Computed values

At the HISS level, Ir_{Ge} in rutile germanium oxide (P4_2/mnm, No. 136) (total spin moment of 1 μB in the 0 charge state and 0 μB in the -1 charge state) (remark: such values missed their lab check) shows a Franck–Condon energy EFC in final charge state 0, from the ground-state geometry of initial charge state -1 of 0.81 eV, a Huang–Rhys factor for lattice relaxation after the charge-state change -1 → 0, evaluated in charge state 0 of 9.9, an effective phonon frequency ħΩ for charge state 0 in the 0/-1 configuration coordinate diagram of 78 meV, a Franck–Condon energy EFC in final charge state -1, from the ground-state geometry of initial charge state 0 of 0.82 eV, a Huang–Rhys factor for lattice relaxation after the charge-state change 0 → -1, evaluated in charge state -1 of 9.9 and an effective phonon frequency ħΩ for charge state -1 in the 0/-1 configuration coordinate diagram of 78 meV.
At the DFT-HSE06 level, W on Ti's site in tetragonal SrTiO3 (I4/mcm) (net spin 0 μB at charge +2 and 1 μB at charge +1) (remark: depends on the cell's size; may include a distortion of the host itself; such values missed their lab check) shows a Franck–Condon energy EFC in final charge state +2, from the ground-state geometry of initial charge state +1 of 0.84 eV, a Huang–Rhys factor for lattice relaxation after the charge-state change +1 → +2, evaluated in charge state +2 of 15, an effective phonon frequency ħΩ for charge state +2 in the +2/+1 configuration coordinate diagram of 44 meV, an effective phonon frequency ħΩ for charge state +1 in the +2/+1 configuration coordinate diagram of 38 meV and an emission bandwidth at 0 K for hole capture by a center of charge +1 of 0.55 eV.
At the HISS level, Sc_{Hf}–V_{O} in hafnium zirconate (Pc, No. 7) (O site, 2 Hf + 1 Zr neighbours at a mean 2.11 Å, net moment 1 μB at charge -2 and 0 μB at charge -3, metastable form at charge -2) (remark: the pair isn't bound at some charges; such values missed their lab check) shows a Franck–Condon energy EFC in final charge state -2, from the ground-state geometry of initial charge state -3 of 0.96 eV, a Huang–Rhys factor for lattice relaxation after the charge-state change -3 → -2, evaluated in charge state -2 of 36, an effective phonon frequency ħΩ for charge state -2 in the -2/-3 configuration coordinate diagram of 20 meV, a Franck–Condon energy EFC in final charge state -3, from the ground-state geometry of initial charge state -2 of 0.91 eV, a Huang–Rhys factor for lattice relaxation after the charge-state change -2 → -3, evaluated in charge state -3 of 29 and an effective phonon frequency ħΩ for charge state -3 in the -2/-3 configuration coordinate diagram of 25 meV.
At the DFT-r2SCAN level, Cu_{La} in A-type lanthanum(III) oxide (total spin moment of 0 μB in the 0 charge state and 1 μB in the -1 charge state) (remark: it has rearranged away from the named sites; such values missed their lab check) shows a Franck–Condon energy EFC in final charge state 0, from the ground-state geometry of initial charge state -1 of 1.03 eV, a Huang–Rhys factor for lattice relaxation after the charge-state change -1 → 0, evaluated in charge state 0 of 24, an effective phonon frequency ħΩ for charge state 0 in the 0/-1 configuration coordinate diagram of 38 meV, a Franck–Condon energy EFC in final charge state -1, from the ground-state geometry of initial charge state 0 of 1.11 eV, a Huang–Rhys factor for lattice relaxation after the charge-state change 0 → -1, evaluated in charge state -1 of 30 and an effective phonon frequency ħΩ for charge state -1 in the 0/-1 configuration coordinate diagram of 32 meV.